First-principles data

the aqueous equilibrium [In(H2O)6]³⁺ + C3H4N2 ⇌ [In(C3H4N2)(H2O)5]³⁺ + H2O, ligand, in any protonation state: imidazole by ωB97M-V/SMD//B3LYP-D4 with 12 explicit outer waters (remark: this method missed its lab check; the method's mean absolute error on like measurements is 1.8 log units) => log10 of the binding constant at 25 °C 6.3, standard Gibbs energy of reaction at 25 °C -36.2 kJ/mol
reaction [Zn(H2O)6]²⁺ + C3H6NO3⁻ ⇌ [Zn(C3H6NO3)(H2O)4]⁺ + 2 H2O in aqueous solution, ligand, in any protonation state: L-serinate by LC-ωPBE-D3(BJ)/SMD//B3LYP-D4 with no outer waters (remark: the same calculation in ωB97M-V/SMD missed its lab check; the method's mean absolute error on like measurements is 8.8 log units) => log10 of the binding constant at 25 °C 13.3
the aqueous equilibrium [Ru(H2O)6]³⁺ + C8H4O4²⁻ ⇌ [Ru(C8H5O4)(OH)(H2O)4]⁺ + H2O, ligand, in any protonation state: phthalate by ωB97M-V/SMD//B3LYP-D4 with no outer waters (remark: this method missed its lab check; the method's mean absolute error on like measurements is 8.1 log units) => log10 of the binding constant at 25 °C 24.6, standard Gibbs energy of reaction at 25 °C -140.3 kJ/mol
aqueous complexation reaction [Ru(NH3)5(H2O)]2+ + NH3 = [Ru(NH3)6]2+ + H2O by ωB97M-V/SMD//B3LYP-D4 with 12 explicit outer waters plus a DLPNO-CCSD(T) correction found without them (remark: the same calculation in ωB97M-V/SMD missed its lab check; the method's mean absolute error on like measurements is 2.3 log units) => log10 of the binding constant at 25 °C 5.5
the aqueous equilibrium [Ce(H2O)8]³⁺ + HO2⁻ ⇌ [Ce(HO2)(H2O)6]²⁺ + 2 H2O, ligand, in any protonation state: peroxide by PBE0-D3(BJ)/SMD//B3LYP-D4 with no outer waters (remark: the same calculation in ωB97M-V/SMD missed its lab check; the method's mean absolute error on like measurements is 8.8 log units) => log10 of the binding constant at 25 °C 14.6
the aqueous equilibrium [Cu(H2O)6]²⁺ + C3H6NO2⁻ ⇌ [Cu(C3H6NO2)(H2O)3]⁺ + 3 H2O, ligand, in any protonation state: L-alaninate by PBE0-D3(BJ)/SMD//B3LYP-D4 with 12 explicit outer waters (remark: the same calculation in ωB97M-V/SMD missed its lab check; the method's mean absolute error on like measurements is 2.2 log units) => log10 of the binding constant at 25 °C 12.7
ligand substitution [Ni(H2O)6]²⁺ + NCS⁻ ⇄ [Ni(NCS)(H2O)5]⁺ + H2O in aqueous medium, ligand, in any protonation state: thiocyanate by r2SCAN-D4/SMD//B3LYP-D4 with no outer waters (remark: the same calculation in ωB97M-V/SMD missed its lab check; the method's mean absolute error on like measurements is 8.8 log units) => log10 of the binding constant at 25 °C 8.0
reaction [Bi(H2O)8]³⁺ + H3SiO4⁻ ⇌ [Bi(H3SiO4)(H2O)7]²⁺ + H2O in aqueous solution, ligand, in any protonation state: silicate by PBE0-D3(BJ)/SMD//B3LYP-D4 with no outer waters (remark: the same calculation in ωB97M-V/SMD missed its lab check; the method's mean absolute error on like measurements is 8.8 log units) => log10 of the binding constant at 25 °C 16.8
solution equilibrium [Ga(H2O)6]^3+ + C3H10N2 <=> [Ga(C3H10N2)(H2O)4]^3+ + 2 H2O with water as the solvent, ligand, in any protonation state: 1,3-diaminopropane by ωB97M-V/SMD//B3LYP-D4 with no outer waters (remark: this method missed its lab check; the method's mean absolute error on like measurements is 8.1 log units) => log10 of the binding constant at 25 °C 17.8, standard Gibbs energy of reaction at 25 °C -101.7 kJ/mol
formation of [InF5(H2O)]²⁻ from [InF4(H2O)2]⁻ and F⁻ with loss of H2O in aqueous solution by PBE0-D3(BJ)/SMD//B3LYP-D4 with no outer waters (remark: the same calculation in ωB97M-V/SMD missed its lab check; the method's mean absolute error on like measurements is 8.8 log units) => log10 of the binding constant at 25 °C 10.4
the aqueous equilibrium [Sr(H2O)9]²⁺ + NO3⁻ ⇌ [Sr(NO3)(H2O)8]⁺ + H2O, ligand, in any protonation state: nitrate by r2SCAN-D4/SMD//B3LYP-D4 with 12 explicit outer waters (remark: the same calculation in ωB97M-V/SMD missed its lab check; the method's mean absolute error on like measurements is 1.9 log units) => log10 of the binding constant at 25 °C 1.5
aqueous complexation reaction [SnF(H2O)5]³⁺ + F⁻ = [SnF2(H2O)4]²⁺ + H2O by DLPNO-CCSD(T)/CBS//B3LYP-D4 plus ωB97M-V/SMD solvation with no outer waters (remark: the same calculation in ωB97M-V/SMD missed its lab check; the method's mean absolute error on like measurements is 9.5 log units) => log10 of the binding constant at 25 °C 31.3